| Crystal | Symmetry | Theory | Result |
|---|---|---|---|
| CuTaF6 | R-3 | r2SCAN shifted to the HSE06 gap | refractive index n (λ → ∞) 1.79; optical dielectric constant 3.22; real refractive index (589 nm) 2.00; long-wavelength Δn 0.064; birefringence at 589 nm 0.101; V-number 2.9 |
| Rh8Zn | I4/mmm | r2SCAN meta-GGA | (ρλ)_max (worst transport axis) 7.87 ×10⁻¹⁶ Ω m²; spin polarization P of the electric current 34 % |